Na2BaBi3TcO13 (space group P-3, #147)
functional: DD-RSH-CAM with spin-orbit coupling
calculated lowest direct band-to-band transition energy minus band gap in DD-RSH-CAM: 0.04 eV

TmCuO2 (space group Pnnm, #58)
functional: DFT-r2SCAN
cell volume per atom: 13 A^3/atom

YCu8 (space group R-3m)
functional: DFT-r2SCAN
bulk modulus: 133 GPa

ZnNiPt3O8 (space group R-3m, #166)
functional: r2SCAN+U
cell volume per atom: 12 A^3/atom

AgOs2S2Cl (space group I4/mmm)
functional: DFT-r2SCAN
bulk modulus: 64 GPa

scheelite LiYF4
functional: DFT-r2SCAN
energy gain upon hole self-trapping: 1.79 eV
depth of the hole polaron level: 4.25 eV
activation energy for hole hopping: 0.00 eV

MgCO3 (space group Pnma, #62), (100)-oriented surface
functional: DD-RSH-CAM, as a correction to r2SCAN+rVV10
ionisation energy (DD-RSH-CAM): 10.24 eV
DD-RSH-CAM electron affinity: 0.61 eV

ScCuSb (space group F-43m, #216)
functional: DFT-r2SCAN
ρ_calc: 6.43 g/cm³
decomposition energy ΔEd (compound minus competing phases): 180 meV per atom
atomization energy per atom: 4.06 eV per atom
DOS at the Fermi level: 0.48 per eV per atom

ZnAl6As4Se4 (space group I-42m, #121)
functional: G0W0 from r2SCAN (with r2SCAN's spin-orbit coupling added)
calculated minimum direct band gap (G0W0+SOC): 2.91 eV
calculated direct QP gap minus fundamental QP gap (G_0W_0, SOC included): 0.00 eV

W3SeF16 (space group P-1)
functional: DFT-r2SCAN
high-frequency dielectric constant ε∞ (r2SCAN): 2.49

ZrVSi (space group Pnma, #62)
functional: DFT-r2SCAN
shear elastic modulus: 98 GPa
elastic modulus: 241 GPa

La3ReO6Cl3 (space group P6_3/m, #176), (10-10)-oriented surface
functional: r2SCAN+rVV10
surface energy σ: 0.7 J/m2

LiMgAlP2 (space group P-4m2, #115)
functional: DFT-r2SCAN
net spin moment: 0.0 μ_B/atom

K5Zr8W44Bi8 (space group P4/mmm, #123)
functional: r2SCAN+rVV10
ρ_calc: 11.91 g/cm³
atomization energy per atom: 6.85 eV per atom
DOS at the Fermi level: 0.38 per eV per atom

Rb3AsSe4 (space group Pnma, #62)
functional: DFT-r2SCAN
ρ_calc: 3.81 g/cm³
decomposition energy ΔEd (compound minus competing phases): -33 meV per atom
atomization energy per atom: 2.89 eV per atom

Y2CdGa3Ge (space group P-3m1), (01-15) surface
functional: DFT-PBEsol
workfunction: 4.0 eV